Computed values

compound  space group  case  theory  remark  result  measured
MgCd5S4Te2  No. 156  -  BEEF-vdW  -  E_form -0.67 eV per atom  -
RbGdTe2  No. 166  -  PET-OMat-S (machine-learned potential)  -  single-crystal elastic constant C44 15.97 GPa; ν_VRH 0.254; polycrystalline longitudinal sound velocity 2.955 km/s; polycrystalline transverse sound velocity 1.698 km/s; Debye temperature (elastic) 165.5 K  -
MgIn2HfO6  No. 148  -0.5% uniaxial deformation along [1-100]  PET-MAD-S 1.6 (machine-learned potential)  -  elastic strain energy 0.220 meV per atom; uniaxial tensile stress (negative in compression) -1.088 GPa  -
HgZn4S2Se3  No. 160  -2.4% equibiaxial strain in (10-10)  r2SCAN  -  calculated Eg 1.26 eV  -
Sn2HfSe5S  No. 8  lattice fixed to that of Sn2PtSe5S  HSE06+D3(BJ)  -  calculated Eg^dir 1.327 eV  -
ordered Zr0.5Ti0.5N  No. 12  -4.5% uniaxial deformation along [100]  WC  -  mean density of states in a window of roughly ±0.2 eV centred on EF 0.380 states/eV per atom  -
β-Li3PO4  No. 31  -1% uniaxial deformation along [100]  HSE06  -  calculated Eg^dir 7.958 eV  unstrained Li3PO4 (γ, Pnma): band gap = 8.0 eV (single crystal)
Zr2WRu3Si3  Amm2  +1.5% biaxial strain in the (001) plane  SG4  -  mean density of states in a window of roughly ±0.2 eV centred on EF 0.602 states/eV per atom; elastic strain energy 7.507 meV per atom; mean in-plane stress (negative in compression) 5.165 GPa  -
Ti5Te4  No. 87  +1.6% equibiaxial strain in (100)  PBEsol  -  calculated Eg 0.00 eV  -
Fe4CoSe8  No. 12  -  HISS  -  highest spin magnetic moment among all atomic sites 3.267 μ_B  -
MnIr2Zn  P4/mmm  -  MACE-MPA-0 (machine-learned potential)  not the ground state  arithmetic mean of the Voigt and Reuss shear moduli 63.86 GPa; isotropic Young's modulus in the Voigt–Reuss–Hill (VRH) scheme 172.5 GPa; single-crystal elastic constant C11 337.9 GPa; single-crystal elastic constant C12 46.90 GPa; single-crystal elastic constant C13 189.3 GPa; single-crystal elastic constant C33 213.7 GPa  -
GaAl6Sb4As3  R3m  +3% biaxial strain in the (0001) plane  HSE06  -  volume per atom 27.7 A^3/atom  -
Be3Hg3SeTe5  P3m1  -  MS-B86bl  -  volume per atom 27.9 A^3/atom  -
MgPtSi  No. 62  -  PBEsol  -  calculated Eg 0.00 eV  MgPtSi (phase not stated): band gap = 0 eV (a metal, no gap)
Mg3MnO4  No. 47  -0.8% equibiaxial strain in (010)  PBEsol  -  maximum first-shell bond length around manganese 2.164 Å; strain perpendicular to the (010) plane 0.645 %  -
Mn2Pd4InAs  No. 166  -  PBEsol  -  single-crystal elastic constant C13 104.1 GPa; single-crystal elastic constant C33 246.3 GPa; single-crystal elastic constant C44 23.91 GPa; highest spin magnetic moment among all atomic sites 3.934 μ_B; ν_VRH 0.411; polycrystalline longitudinal sound velocity 4.375 km/s  -
Sr4Ni3PdIn4  No. 6  (010) plane strained biaxially by +2%, remaining dimensions unchanged  PBEsol  doubtful  elastic strain energy 6.490 meV per atom  -
L21 MnIr2Si  -  -  TPSS  -  volume per atom 13.5 A^3/atom  -
Ti3Mo5  No. 44  -  r²SCAN+SOC  -  mean density of states in a window of roughly ±0.2 eV centred on EF 1.084 states/eV per atom  -
MnCu4Al5  No. 123  (100) plane strained biaxially by -2.25%, remaining dimensions unchanged  PBEsol  doubtful  mean density of states in a window of roughly ±0.2 eV centred on EF 0.340 states/eV per atom; elastic strain energy 13.36 meV per atom  -
Ga2Al3As4Sb  No. 44  -  r2SCAN  -  volume per atom 24.0 A^3/atom  -
C3HClTe3  No. 14  -  HSE06+D3(BJ)  -  calculated Eg^dir 1.639 eV  -
ReNiSn  No. 215  at 15 GPa  r2SCAN  -  mean density of states in a window of roughly ±0.4 eV centred on EF 0.769 states/eV per atom; spin polarization ratio near the Fermi energy 12.20 %; highest spin magnetic moment among all atomic sites 0.610 μ_B  -
Ba2TlSbO6  No. 123  ordering with P4/mmm symmetry, 67% of pairs unlike  HSE06  doubtful  calculated Eg 0.49 eV  -